Calculated properties

* diamond (C), Si interstitial defect (Si_i), charge -1, 1 unpaired electron: r²SCAN + T-matrix (remark: not checked against measurements; leaves out scattering by the defect's spin or reorientation) resonance frequency for phonon scattering 8.1 THz
* 4H-SiC, Mn on C's site, 4H polytype, quasi-cubic (k) C site, charge +2, 3 unpaired electrons, Mn relaxed off the site, like an interstitial beside a vacancy: r²SCAN + T-matrix (remark: not checked against measurements; the defect's scattering is probably a little low; a weak resonance can come from the cell's size; leaves out scattering by the defect's spin or reorientation) resonance frequency for phonon scattering 4.0 THz
* 2H-AlN, substitutional Br on the N site (BrN), charge +2: HSE06 (partly with r²SCAN force constants) + T-matrix (remark: not checked against measurements; the defect's scattering is probably a little low; a weak resonance can come from the cell's size) resonance frequency for phonon scattering 4.1 THz